La3YO6 (R-3) by SCAN => volume 17.4 Å³ per atom
orthorhombic Ca₅Ga₂Sb₆ (Pbam, orthorhombic) by r²SCAN+rVV10 => volume 28.7 Å³ per atom